Computed values

Calculations on orthorhombic Y4SnS2 (#63) with r2SCAN+rVV10 yield a 400–700 nm absorption cross section per volume of a sphere in water in the small-particle limit of 19 μm²/μm³ and a 700–1350 nm absorption cross section per volume of a sphere in water in the small-particle limit of 9.4 μm²/μm³. Calculations on La10MgTi7O30 (P3) with r²SCAN yield a mean Bader basin volume V_Bader of La of 17.4 Å³, a mean Bader basin volume V_Bader of Mg of 4.3 Å³, a mean Bader basin volume V_Bader of Ti of 6.8 Å³ and a mean Bader basin volume V_Bader of O of 12.2 Å³. With r2SCAN+rVV10, we obtain for triclinic C28H40NiO2P2 (#2) an energy above the hull (EAH) of 136 meV per atom, an atomisation energy per atom of 4.62 eV per atom and a crystal density of 1.33 g/cc. With r²SCAN, we obtain for monoclinic MgAg2Au6 (#12) an intraband plasma frequency of 7.79 eV, a root-mean-square Fermi velocity of 12.6 ×10⁵ m/s, a ρλ of 10.5 ×10⁻¹⁶ Ω m², a smallest intraband plasma frequency of 7.65 eV, a maximum plasma frequency of 7.88 eV and a ρλ product along the best axis of 10.3 ×10⁻¹⁶ Ω m². With r²SCAN, we obtain for tetragonal Sc2MoMn (#99) an optical dielectric constant (real part, 633 nm) of -0.70 and an imaginary part of the dielectric function at 633 nm of 19. With r²SCAN, we obtain for orthorhombic perovskite neodymium gallate a m_e* of 0.49 m₀. With r2SCAN+rVV10, we obtain for monoclinic K2Hg2Te2Se (#12) a calculated minimum direct energy gap of 0.90 eV and a calculated band-gap energy (incl. SOC) of 0.56 eV. Calculations on triclinic Mg3Mn5O4(BO3)4 (#1) with r2SCAN+U yield a hole effective mass along [100] of 2.5 m₀ and a hole effective mass along b of 11 m₀. Calculations on orthorhombic CaYCuS3 (#63) with r²SCAN yield a m_e* of 0.75 m₀. With r²SCAN, we obtain for rhombohedral Tb2AuAl6Si4 (#166) a Tb 5d orbital occupancy per atom of 2.2, a centre of gravity of the occupied Tb 5d states with respect to the Fermi energy of -3.04 eV, an Au 5d orbital occupancy per atom of 9.5, a centre of gravity of the occupied Au 5d states with respect to the Fermi energy of -6.89 eV, an Al 3p orbital occupancy per atom of 2.0 and a centre of gravity of the occupied Al 3p states with respect to the Fermi energy of -4.69 eV. Calculations on RhPCl2 (P3m1) with r2SCAN+rVV10 yield a hydrostatic pressure coefficient of the energy gap of -26.8 meV/GPa, a calculated V(dE_g/dV) of 0.98 eV, a calculated derivative of the smallest direct gap with respect to ln V of 0.73 eV and an inverse volume compressibility of 36.7 GPa. Calculations on monoclinic Mg2Mn(PO4)2 (#14) with r2SCAN+U yield a Mn 3d orbital occupancy per atom of 5.2, a centre of gravity of the occupied Mn 3d states with respect to the top of the valence band of -1.95 eV, a P 3p orbital occupancy per atom of 1.0, a centre of gravity of the occupied P 3p states with respect to the top of the valence band of -6.32 eV, an O 2p orbital occupancy per atom of 5.2 and a centre of gravity of the occupied O 2p states with respect to the top of the valence band of -4.09 eV. With r²SCAN, we obtain for monoclinic Ba3Ga2Sn4 (#12) a d_NN(Ga–Sn) of 2.77 Å, a d_NN(Ba–Ga) of 3.41 Å and a d_NN(Ba–Sn) of 3.46 Å. Calculations on triclinic RbPaI2Br8 (#2) with r2SCAN+rVV10 yield an energy above the hull (EAH) of 29 meV per atom, an atomisation energy per atom of 3.02 eV per atom, a crystal density of 4.49 g/cc and a ΔH_f (incl. SOC) of -1.153 eV per atom. With HSE06, we obtain for Ca3LaRhO6 (R-3c) a calculated band-gap energy of 3.80 eV. Calculations on tetragonal IST (#139) with r2SCAN+rVV10 yield a Bader partial charge averaged over In sites of 0.63 e, a Bader partial charge averaged over Sb sites of -0.52 e and a Bader partial charge averaged over Te sites of -0.68 e. Calculations on monoclinic SrYNiTe3 (#12) with r2SCAN+rVV10 yield a maximum local spin magnetic moment μ_spin within a sphere of 0.81 μB. Calculations on tetragonal Sr2AgZn3Sn4 (#115) with r²SCAN yield an EFG V_zz (Sr) of 1.76 ×10²¹ V/m², a η of the EFG at Sr of 0.62, an abs(C_Q) for Sr of 13.0 MHz, a Sr NQR frequency ν_NQR (highest line) of 2.09 MHz, an EFG V_zz (Ag) of -3.53 ×10²¹ V/m² and a η of the EFG at Ag of 0.00. Calculations on orthorhombic TlSr2ScO5 (#46) with HSE06 yield a calculated band-gap energy of 2.38 eV. Calculations on monoclinic C4H8ErNO8 (#4) with r2SCAN+rVV10 yield an E_f of -1.24 eV per atom. Calculations on triclinic Na2CrCl2F2 (#2) with HSE06 yield a largest absolute integrated magnetization in any Cr atomic sphere of 3.05 μB. Calculations on cubic Y4Pd12Al (#229) with r²SCAN (remark: metallic, and in good metals electrons carry most of the heat) yield a bulk/shear modulus ratio of 3.06, a compressional wave velocity of 4.60 km/s, a transverse sound velocity of 2.19 km/s, an average sound velocity of 2.47 km/s, a Debye temperature of 284 K and a minimum lattice thermal conductivity of 0.75 W/(m·K). Calculations on tetragonal CaNi4SbP2 (#123) with r²SCAN yield a Ca 3d PDOS at E_F (states/eV/Ca atom) of 0.31, a Ni 3d PDOS at E_F (states/eV/Ni atom) of 0.80, a Sb 5s PDOS at E_F (states/eV/Sb atom) of 0.042, a Sb 5p PDOS at E_F (states/eV/Sb atom) of 0.52 and a P 3p PDOS at E_F (states/eV/P atom) of 0.36. With r2SCAN+rVV10, we obtain for monoclinic C13H10N4 (#9) an n-type DOS effective mass of 5.0 m₀, an effective density of states at the conduction band edge at 300 K of 2.8e+20 cm⁻³, an energy difference between the first and second conduction bands of 0.13 eV, a hole eff. mass of 2.5 m₀, a density of states effective mass of holes of 5.4 m₀ and an effective valence band density of states (300 K) of 3.2e+20 cm⁻³. Calculations on tetragonal Mg3HfPt12 (#123) with r²SCAN yield an E_f of -0.77 eV per atom. With r²SCAN, we obtain for monoclinic Yb2ScSbO6 (#14) an interband imaginary permittivity ε″ at 3 eV of 0.16 and an interband imaginary permittivity ε″ at 5 eV of 1.4. Calculations on orthorhombic C9H20N4 (#36) with r2SCAN+rVV10 yield a C 2p orbital occupancy per atom of 3.0, a centre of gravity of the occupied C 2p states with respect to the top of the valence band of -4.68 eV, a H 1s orbital occupancy per atom of 0.6, a centre of gravity of the occupied H 1s states with respect to the top of the valence band of -5.01 eV, a N 2p orbital occupancy per atom of 3.4 and a centre of gravity of the occupied N 2p states with respect to the top of the valence band of -4.59 eV. Calculations on C15H9ClO2 (P-1) with r2SCAN+SOC yield a r²SCAN energy gap with spin-orbit interaction of 2.60 eV. Calculations on monoclinic Tl3Ba2USe6 (#12) with r2SCAN+rVV10 shifted to the HSE06 gap yield a long-wavelength index of refraction of 2.63, a high-frequency dielectric constant ε_∞ of 6.92, a refractive index at 589 nm of 3.14, a long-wavelength birefringence of 0.093, a birefringence (λ = 589 nm) of 0.312 and a direct absorption edge (α = 1 μm⁻¹) of 2.08 eV. With r²SCAN, we obtain for monoclinic Li2UZr2Se6 (#12) a d_NN(Li–Se) of 2.71 Å, a d_NN(Zr–Se) of 2.73 Å and a d_NN(U–Se) of 2.88 Å. Calculations on MnGeOTe (P21/m) with r²SCAN yield a hole effective mass along b of 0.17 m₀, a hole effective mass along [100] of 0.49 m₀ and a hole eff. mass (c direction) of 9.1 m₀. With r²SCAN, we obtain for monoclinic Ba3P3N7 (#13) an n-type DOS effective mass of 3.7 m₀, an effective density of states at the conduction band edge at 300 K of 1.8e+20 cm⁻³, an energy difference between the first and second conduction bands of 0.31 eV, a hole eff. mass of 1.7 m₀, a density of states effective mass of holes of 4.9 m₀ and an effective valence band density of states (300 K) of 2.7e+20 cm⁻³.